Calculated properties

Within PBEsol, Ba$_2$RuRhGe$_2$ in P$\bar{4}$m2 (remark: without LO-TO splitting) is found to have a top optical phonon of 256 cm⁻¹. Cu$_2$ZnZrS$_2$Te$_2$ in Fmm2 (at p = 4 GPa) was studied in PBEsol (remark: without LO-TO splitting), where its top optical phonon equals 423 cm⁻¹. Within MACE-MPA-0+D3(BJ) (machine-learned potential), beta-oxalic acid (at p = 2 GPa) (remark: doubtful: it relaxed to a cell whose proportions differ from the given one's by over 8%; without LO-TO splitting) is found to have a top optical phonon of 2443 cm⁻¹. Within PBEsol, Li$_2$PdIn in F$\bar{4}$3m (remark: without LO-TO splitting) is found to have a top optical phonon of 382 cm⁻¹.